Computed values

* ordered Mg₀.₅Cd₀.₅S₀.₇₅Te₀.₂₅ [#65]: AM05 energy of formation -0.79 eV/atom
* iron(II) carbodiimide [#187]: DFT (LDA) (remark: doubtful: it includes the strain energy of another functional's geometry) energy of formation -0.05 eV/atom
* SnGe3 [R-3m], +2% uniaxial strain along [11-20]: DFT-r2SCAN lattice constant c 40.88 Å, density 5.346 g/cm³, mean distance to the nearest neighbour 2.496 Å, shortest distance from Ge to its first shell of neighbours 2.458 Å, longest distance from Ge to its first shell of neighbours 2.612 Å, mean transverse strain -0.408 %
* AlGa₂Ni₂ [#164]: SOGGA density of states within about 0.2 eV of the Fermi level 0.270 states/eV per atom
* CaMgIn [P4/nmm]: DFT (LDA) energy of formation -0.39 eV/atom
* GeN [Pnnm]: RS-DDH calculated band gap 2.18 eV
* PdHfBa₂O₆ [#225]: BEEF-vdW (remark: doubtful) mean electron mass 0.43 m_e
* InAl2PAs2 [Cm]: PET-OMat-S (machine-learned potential) lowest optical phonon at the zone centre (negative if imaginary) 69.49 cm⁻¹, mean lattice thermal conductivity at 300 K 19.22 W/(m K), mean lattice thermal conductivity at 300 K with a single isotope of each element 19.25 W/(m K)
* InAl3 [Cmmm]: DFT-HSE06 density of states within about 0.2 eV of the Fermi level 0.367 states/eV per atom
* Ti2NbSi2 [P4/mbm], +3% uniaxial strain along [110], other dimensions held: DFT-PBEsol lowest optical phonon at the zone centre (negative if imaginary) 117.5 cm⁻¹
* C3Ge2Si [P3m1]: DFT-HSE06 (remark: doubtful: it includes the strain energy of another functional's geometry) energy of formation 0.15 eV/atom
* AlGa₇N₅As₃ [#156]: DFT-PBEsol lattice constant a 6.961 Å, lattice constant c 5.713 Å, density 5.609 g/cm³, mean distance to the nearest neighbour 2.041 Å, shortest distance from Al to its first shell of neighbours 2.029 Å, longest distance from Al to its first shell of neighbours 2.031 Å